## 3C-SiC:Al (F-43m, [Al] = 3.0×10²¹ cm⁻³, 6.25% of C sites), neutral dopants arranged periodically, fixed undoped r2SCAN cell, without spin-orbit interaction
TASK on r2SCAN geometries results
remark: not checked against measurements; its carriers are neither clearly free nor bound
host-core-aligned shift of the conduction band minimum (CBM) with doping: 0.018 eV
spectral weight retained by the conduction band edge: 93 %
Al character at the bottom of the conduction band: 4.7 %
energy of the minority-spin conduction band edge relative to the majority-spin edge: 0.050 eV

## 2H-MoSe2 (P63/mmc) with N on 2.08% of the Se sites (6.7×10²⁰ cm⁻³), bulk layered crystal, periodic array of neutral dopants, at the undoped r2SCAN+rVV10 lattice, no spin-orbit coupling
r2SCAN on r2SCAN+rVV10 geometries results
remark: not checked against measurements; its carriers are neither clearly free nor bound
host-core-aligned shift of the conduction band minimum (CBM) with doping: 0.064 eV
spectral weight retained by the conduction band edge: 91 %
N character at the bottom of the conduction band: 0.3 %
energy of the minority-spin conduction band edge relative to the majority-spin edge: 0.013 eV

## 3C-SiC (F-43m) with Sn on 3.12% of the C sites (1.5×10²¹ cm⁻³), periodic array of neutral dopants, at the undoped r2SCAN lattice, no spin-orbit coupling
r²SCAN results
remark: not checked against measurements
host-core-aligned shift of the conduction band minimum (CBM) with doping: -0.022 eV
spectral weight retained by the conduction band edge: 95 %
Sn character at the bottom of the conduction band: 3.6 %

## 3C-SiC:N (F-43m, [N] = 1.5×10²¹ cm⁻³, 3.12% of Si sites), ordered doping, neutral 3m-symmetry centers, lattice parameters constrained to undoped r2SCAN values, excluding spin-orbit coupling
TASK on r2SCAN geometries results
remark: not checked against measurements
host-core-aligned shift of the conduction band minimum (CBM) with doping: 0.119 eV
spectral weight retained by the conduction band edge: 85 %
N character at the bottom of the conduction band: 2.8 %
energy of the minority-spin conduction band edge relative to the majority-spin edge: -0.056 eV